Si(100)-(2×1), with one H on each dimer atom, reaction Si-H* + Hf(MeCp)2Me(OMe) → Si-Hf(MeCp)2Me* + MeOH (Hf(MeCp)2Me(OMe) = methoxo(methyl)bis(methylcyclopentadienyl)hafnium), 1.18 nm² cell / optB88-vdW//r2SCAN+rVV10 (remark: r2SCAN+rVV10 missed its lab check on barriers; a lower path may exist; the saddle may be that of another motion) / E_a from the adsorbed state 1.48 eV / ΔE‡ relative to the separated reactants 0.57 eV